Computed values

Within DFT (PBEsol), a phosphorus substitutional on oxygen (next to 2 Ti) in Ruddlesden-Popper Sr<sub>2</sub>TiO<sub>4</sub> (1 out of 20) is found to have a total magnetization of the cell of 1 μB and a max. atomic spin moment m<sub>s</sub> of 0.278 μB.
Within r²SCAN+rVV10, a neutral copper-on-germanium antisite defect in Cu<sub>2</sub>MnGeS<sub>4</sub> (Pmn2<sub>1</sub>, #31) (32 atoms/cell) is found to have a total magnetization of the cell of 17 μB and a max. atomic spin moment m<sub>s</sub> of 4.194 μB.
A neutral As vacancy in Cs2Sr2AsBi (P4mm) (24-atom cell) was studied in r²SCAN+D3(BJ), where its total magnetization of the cell equals 1 μB and its max. atomic spin moment m<sub>s</sub> equals 0.053 μB.
A neutral iodine-site vacancy (site 2 of 2) in InGeI<sub>3</sub> (Cmcm, #63) (30 atoms/cell) was studied in B3PW91 (remark: doubtful), where its total magnetization of the cell equals 1 μB.
A chlorine substitutional on bromine (site 1 of 3) in MoBr<sub>4</sub> (C2/m, #12) (1 out of 24) was studied in r²SCAN+rVV10, where its total magnetization of the cell equals 6 μB and its max. atomic spin moment m<sub>s</sub> equals 0.866 μB.
Within N12, a titanium substitutional on niobium (6-fold site) in LuAlNb<sub>2</sub>O<sub>8</sub> (P1, #1) (1 out of 6) is found to have a total magnetization of the cell of 1.002 μB and a max. atomic spin moment m<sub>s</sub> of 0.710 μB.
A neutral iodine-site vacancy (2-fold site) in RbMnI<sub>3</sub> (P-1, #2) (30 atoms/cell) was studied in BLYP, where its total magnetization of the cell equals 1 μB and its max. atomic spin moment m<sub>s</sub> equals 4.597 μB.
Within AM05, a neutral selenium-on-bismuth antisite defect (site 1 of 2) in Pb<sub>7</sub>Bi<sub>4</sub>Se<sub>13</sub> (P-1, #2) (48 atoms/cell) (remark: doubtful) is found to have a total magnetization of the cell of 0.001 μB and a max. atomic spin moment m<sub>s</sub> of 0.000 μB.
Within DFT-LDA, a neutral calcium-site vacancy in ordered Cs<sub>0.5</sub>Rb<sub>0.5</sub>CaBi (P4mm, #99) (24 atoms/cell) (remark: doubtful: the moment doesn't fit the electron count, so bands are partly filled on this k-mesh) is found to have a total magnetization of the cell of 1.514 μB and a max. atomic spin moment m<sub>s</sub> of 0.358 μB.
A magnesium substitutional on tin in L12 Pd<sub>3</sub>Sn (Pm-3m, #221) (1 out of 8) was studied in DFT-LDA (remark: doubtful), where its total magnetization of the cell equals 0.000 μB.
Within r²SCAN+rVV10, an antimony substitutional on molybdenum (site 1 of 3) in ordered W<sub>0.25</sub>Mo<sub>0.75</sub>S<sub>0.25</sub>Se<sub>1.75</sub> (Pm, #6) (1 out of 12) is found to have a total magnetization of the cell of 0.999 μB and a max. atomic spin moment m<sub>s</sub> of 0.267 μB.
Within r²SCAN+rVV10, a neutral O vacancy (site 3 of 3) in Hf3VO8 (C2/m) (36-atom cell) is found to have a total magnetization of the cell of 5 μB and a max. atomic spin moment m<sub>s</sub> of 1.568 μB.
Within r2SCAN meta-GGA, an indium substitutional on germanium in K<sub>2</sub>MgGeS<sub>4</sub> (C2, #5) (1 out of 4) (remark: doubtful) is found to have a total magnetization of the cell of 1 μB and a max. atomic spin moment m<sub>s</sub> of 0.123 μB.
Within r²SCAN+rVV10, an aluminum substitutional on tin (site 2 of 3) in ordered Sn<sub>0.1875</sub>Ge<sub>0.75</sub>Si<sub>0.0625</sub> (P3m1, #156) (1 out of 9) (remark: doubtful) is found to have a total magnetization of the cell of 0.296 μB and a max. atomic spin moment m<sub>s</sub> of 0.027 μB.
Within DFT-LDA, a cobalt substitutional on silver (site 2 of 2) in Ag<sub>3</sub>PS<sub>4</sub> (Pmn2<sub>1</sub>, #31) (1 out of 12) is found to have a total magnetization of the cell of 2 μB and a max. atomic spin moment m<sub>s</sub> of 1.658 μB.
A bromine substitutional on chlorine (site 1 of 2) in Rb<sub>2</sub>ReFCl<sub>5</sub> (I4mm, #107) (1 out of 20) was studied in DFT (PBEsol), where its total magnetization of the cell equals 12 μB and its max. atomic spin moment m<sub>s</sub> equals 1.522 μB.
Ag substituting for Si in SiC2N4 (Pn-3m) (1 in 4) was studied in DFT-LDA, where its total magnetization of the cell equals 0.911 μB and its max. atomic spin moment m<sub>s</sub> equals 0.141 μB.
Within r2SCAN meta-GGA, an iron substitutional on titanium in SrTiSi<sub>2</sub>O<sub>7</sub> (Cmcm, #63) (1 out of 4) is found to have a total magnetization of the cell of 4 μB and a max. atomic spin moment m<sub>s</sub> of 3.000 μB.
Within DFT (PBEsol), a bromine substitutional on fluorine in NaLi<sub>2</sub>MoF<sub>6</sub> (R-3, #148) (1 out of 24) is found to have a total magnetization of the cell of 12 μB and a max. atomic spin moment m<sub>s</sub> of 1.901 μB.
Within r2SCAN meta-GGA, a scandium substitutional on calcium in brownmillerite-type Ca<sub>2</sub>Al<sub>2</sub>O<sub>5</sub> (1 out of 8) is found to have a total magnetization of the cell of 1 μB and a max. atomic spin moment m<sub>s</sub> of 0.371 μB.
A neutral copper-site vacancy in kaliochalcite (KH<sub>3</sub>Cu<sub>2</sub>S<sub>2</sub>O<sub>10</sub>) (36 atoms/cell) was studied in LDA+U, where its total magnetization of the cell equals 1 μB and its max. atomic spin moment m<sub>s</sub> equals 0.663 μB.
Within r²SCAN+D3(BJ), a neutral S vacancy (site 6 of 6) in HfZrPtS6 (P3m1) (36-atom cell) (remark: doubtful: the moment doesn't fit the electron count, so bands are partly filled on this k-mesh) is found to have a total magnetization of the cell of 1.875 μB and a max. atomic spin moment m<sub>s</sub> of 0.238 μB.
Within HSE06 hybrid DFT, a nickel substitutional on manganese (site 1 of 2) in Mn<sub>3</sub>FeS<sub>6</sub> (R-3, #148) (1 out of 9) (remark: doubtful) is found to have a total magnetization of the cell of 36 μB and a max. atomic spin moment m<sub>s</sub> of 4.230 μB.
Within r2SCAN meta-GGA, a neutral indium-site vacancy in InAl<sub>5</sub>P<sub>2</sub>As<sub>4</sub> (P3m1, #156) (48 atoms/cell) (remark: doubtful: the moment doesn't fit the electron count, so bands are partly filled on this k-mesh) is found to have a total magnetization of the cell of 1.223 μB and a max. atomic spin moment m<sub>s</sub> of 0.333 μB.